First-principles data

Calculations on FeIrNi2 in Pmm2 with GGA-PBE yield a unit cell dimension a of 3.621 Å, a unit cell dimension b of 3.680 Å, a lattice parameter c of 7.283 Å, a theoretical density of 12.51 g/cm3, a mean nearest-neighbor separation of 2.532 Å and a distance from iridium to the closest atom in its first coordination shell of 2.562 Å.
Calculations on YSc2In3N6 in Cm with GGA-PBEsol yield a unit cell dimension a of 16.97 Å, a unit cell dimension b of 3.282 Å, a lattice parameter c of 5.654 Å, a theoretical density of 6.763 g/cm3, a mean nearest-neighbor separation of 2.283 Å and a conventional unit cell angle β of 108.7 degrees.
With PBE+U, we obtain for ordered Cs0.25Li0.75FeF3 in Pm a unit cell dimension a of 5.587 Å, a unit cell dimension b of 8.174 Å, a lattice parameter c of 5.589 Å and a conventional unit cell angle β of 90.70 degrees.
With r²SCAN, we obtain for Ta5Nb in P2/m ((001) in-plane biaxial strain of +1%) a unit cell dimension a of 2.894 Å, a unit cell dimension b of 4.725 Å, a lattice parameter c of 8.016 Å, a theoretical density of 15.12 g/cm3, a mean nearest-neighbor separation of 2.828 Å and a distance from niobium to the closest atom in its first coordination shell of 2.830 Å.
With GGA-PBEsol, we obtain for Sc2Nb2CN3 in R-3m (-1% biaxial strain in the (0001) plane) a unit cell dimension a of 3.121 Å, a lattice parameter c of 31.04 Å, a theoretical density of 6.275 g/cm3, a mean nearest-neighbor separation of 2.192 Å, a distance from niobium to the closest atom in its first coordination shell of 2.164 Å and a distance from niobium to the furthest atom in its first coordination sphere of 2.189 Å.
With GGA-PBE, we obtain for LaMn12Fe in Fm-3c a unit cell dimension a of 11.19 Å.
With PBE+U, we obtain for Li2EuSi6O14 in C2 a unit cell dimension a of 13.93 Å, a unit cell dimension b of 8.116 Å, a lattice parameter c of 4.706 Å and a conventional unit cell angle β of 90.30 degrees.
With LDA, we obtain for ordered Ge0.375Si0.625 in Amm2 (-1.6% [010] uniaxial strain) a unit cell dimension a of 3.883 Å, a unit cell dimension b of 7.628 Å, a lattice parameter c of 11.01 Å, a theoretical density of 3.649 g/cm3, a mean nearest-neighbor separation of 2.352 Å and a distance from silicon to the closest atom in its first coordination shell of 2.336 Å.
Calculations on ordered PbZr0.5Hf0.5O3 in R3m (+1.6% [0001] uniaxial strain) with r²SCAN yield a unit cell dimension a of 5.846 Å, a lattice parameter c of 14.81 Å, a theoretical density of 8.868 g/cm3, a mean nearest-neighbor separation of 2.112 Å and an average strain perpendicular to the loading direction of -0.371 %.
With GGA-PBE, we obtain for GeSi9 in R3m a unit cell dimension a of 3.884 Å, a lattice parameter c of 47.57 Å, a theoretical density of 2.608 g/cm3 and a mean nearest-neighbor separation of 2.371 Å.
With GGA-PBE, we obtain for ordered Zn0.5Cd0.5O in Cm ((010) in-plane biaxial strain of +1%) a unit cell dimension a of 12.67 Å, a unit cell dimension b of 3.399 Å, a lattice parameter c of 6.104 Å, a theoretical density of 5.994 g/cm3, a mean nearest-neighbor separation of 2.056 Å and a distance from zinc to the closest atom in its first coordination shell of 1.979 Å.
Calculations on MoGeSi in Cmcm with GGA-PBE yield a unit cell dimension a of 4.640 Å, a unit cell dimension b of 8.074 Å, a lattice parameter c of 4.635 Å, a theoretical density of 7.524 g/cm3, a mean nearest-neighbor separation of 2.643 Å and a distance from molybdenum to the closest atom in its first coordination shell of 2.650 Å.
Calculations on Mn2Al8Ge in P2_1/c with GGA-PBE yield a unit cell dimension a of 6.033 Å, a unit cell dimension b of 6.529 Å, a lattice parameter c of 8.941 Å and a conventional unit cell angle β of 92.90 degrees.
With LDA, we obtain for LaSi6 in Cmcm (remark: doubtful) a unit cell dimension a of 4.473 Å and a unit cell dimension b of 10.10 Å.
With GGA-PBE, we obtain for mercury(II) telluride in P6_3/mmc (remark: doubtful) a unit cell dimension a of 4.868 Å and a lattice parameter c of 7.370 Å.
Calculations on elemental tantalum in Im-3m with GGA-PBEsol yield a unit cell dimension a of 3.284 Å. Experiment gives it a = 3.29 Å (bcc, 298 K).